Simulation summary

pyroxene-type BiGaO$_{3}$ was studied in DFT (PBEsol), where its theoretical widest gap near the Fermi level equals 1.840 eV and its theoretical gap between filled and empty levels equals 1.840 eV.

Within MACE-MPA-0 (machine-learned potential), P at the S position (P$_{S}$) (site 4 of 7) in rhombohedral CdZn$_{6}$S$_{7}$ (R3m, rhombohedral) (on 1 of 21 sublattice sites) is found to have a substitution energy of 1.6 eV.

Within mBEEF, a film with its surfaces parallel to the (10-10) planes of Ta$_{2}$NbP$_{3}$ (~10 Å slab cut parallel to the {11-20} planes of the hexagonal parent structure) is found to have a density of states within about 0.2 eV of the Fermi level of 0.428 states/eV per atom.

Within SevenNet-0+D3(BJ) (machine-learned potential), In at the B position (In$_{B}$) (site 2 of 3) in monoclinic AlB$_{5}$N$_{6}$ (C2, monoclinic) (on 1 of 20 sublattice sites) is found to have a substitution energy of 6.2 eV.